formula & symmetry & system & method & remark & electron work function [eV] & observed \\
\hline
Ni2Si & Fm-3m & (110) surface plane, 9.4 Å film & GGA-PBEsol & - & 4.98 & Ni2Si (Pnma): work function = 4.94 eV \\
W2MoSiGe5 & C2 & (001) surface plane, 6.7 Å film & revTPSS & - & 4.42 & - \\
B2 FeRh & - & (110) surface plane, 8.4 Å film & r²SCAN & - & 4.84 & - \\
LaTiSi2 & Pmn2_1 & (110) surface plane, 10.1 Å film & GGA-PBEsol & - & 3.33 & - \\
FeB-type ZrGe & - & (100) surface plane, 7.1 Å film & GGA-PBE & - & 2.79 & - \\
CoNiSi4 & C2/m & (100) surface plane, 12.3 Å film & GGA-PBE & - & 4.89 & - \\
Ru2RhCo2 & R3m & (11-20) surface plane, 6.5 Å film & r²SCAN & doubtful & 4.50 & - \\
Ga8Se5S3 & - & neutral Ga vacancy (site 1 of 8) in a sheet, 32-atom cell & GGA-PBEsol & doubtful & 5.96 & - \\
PtTe & R-3m & 2D slab, 2 layers & rev-vdW-DF2 & - & 4.80 & - \\
Hf2Ta3 & C2/m & (100) surface plane, 20.7 Å film & LDA & - & 3.62 & - \\
CrO2 & - & (001) surface slab, about 7 Å thick, with S for the outermost O & r2SCAN+rVV10 & - & 5.78 & - \\
PtZnSn2 & P-3m1 & (10-10) surface, 3.8 Å film & GGA-PBE & - & 4.24 & - \\